Calculated properties

| Compound | Symmetry | Case | Theory | Remark | Result |
|---|---|---|---|---|---|
| tetragonal AuKH3 | I4/mmm | strontium substituting for potassium (Sr_K), 1 out of 8 | TASK | doubtful | total spin moment ms of the cell 0.468 Bohr magnetons; maximum site-projected spin moment 0.024 Bohr magnetons |
| SiGe | P4122 | neutral Ge vacancy, 64-atom cell | r²SCAN | - | average nearest-neighbor outward relaxation at the defect site -0.275 angstrom; displacement d_max of the most displaced host atom 0.409 angstrom |